r2SCAN meta-GGA predicts that tetragonal Be2GeN4Si (space group I-4) has a high-frequency dielectric constant of 4.60, an ε_ionic of 4.12, a real part of the refractive index of 2.14, a birefringence magnitude of 0.017, a below-bandgap Fresnel reflectance of 0.132 and an electronic polarizability of 9.11 Å³ per formula unit.
r²SCAN and r²SCAN+rVV10 predicts that hexagonal S2Zr (space group P6_3mc) has a high-frequency dielectric constant of 7.86, an ε_ionic of 22.1, a real part of the refractive index of 2.80, a birefringence magnitude of 0.892, a below-bandgap Fresnel reflectance of 0.225 and an electronic polarizability of 11.5 Å³ per formula unit. Experimentally, S2Zr (P-3m1) has an electronic permittivity of 9.23 (in the basal plane, infrared reflectivity) and a refractive index of 1.74 (along c).